DFT results

Task: estimate the DFT-HSE06 result for a (112̄0) slab of HfAuIn (#187) (4.7 Å film) (remark: doubtful: it includes the strain energy of another functional's geometry).
Answer: E_surf 1.16 J/m^2